First-principles data

Calculations on Li2ZnF4 (C2/m) with rev-vdW-DF2 yield a volume per atom of 11.7 Å³/atom.
With r2SCAN, we obtain for Ac2Ge3O9 (I23) a volume per atom of 13.2 Å³/atom.